Compound  Symmetry  System  Theory  Result
BaSiO3  R-3m  +0.75% biaxial strain in the (0001) plane  HSE06  calculated E_g (direct) 5.468 eV; harmonic mean of the directional hole effective masses 1.811 m₀; strain energy 1.293 meV per atom; average in-plane stress (σ_xx + σ_yy)/2 (tensile > 0) 2.640 GPa
P4 Si3  P-43m  on the lattice of Si3As4  r²SCAN  calculated E_g (direct) 1.040 eV
Hf2TiSiO8  P2/m  at 6 GPa  GLLB-SC  calculated E_g (direct) 4.381 eV
F5 Nb1  P4/n  at 6 GPa  DD-r²SCANH  calculated E_g (direct) 9.459 eV